DFT results

amorphous InGaZnO4 of low density (5.53 g/cm³), O atom (neighbours Ga at 1.84 Å (which has 4 O), Ga at 1.85 Å (4 O), Zn at 2.05 Å (5 O); 3.44 Å from the defect) at an O vacancy (charge 0; the missing O was bonded to 2 In and 1 Ga; nearest metals In at 1.5 Å, In at 2.0 Å, Ga at 2.9 Å, Ga at 3.2 Å and In at 3.2 Å), 1 eV broadening, energy scale calibrated to ZnO's measured peak; LAK with a full core hole on r²SCAN geometries (remark: such values missed their lab check; a learned potential made the glass); oxygen K-edge XAS onset (0.25 Mb cross-section threshold): 532.16 eV; O K-edge XAS centroid (528–548 eV): 538.75 eV; 1st peak energy in O K-XANES (of 4 peaks): 534.8 eV; energy position of oxygen K-edge XANES peak 2 of 4: 537.1 eV; hν at O K-edge XAS peak 3 of 4: 540.3 eV; O K-edge XAS peak position (4th of 4 peaks): 546.1 eV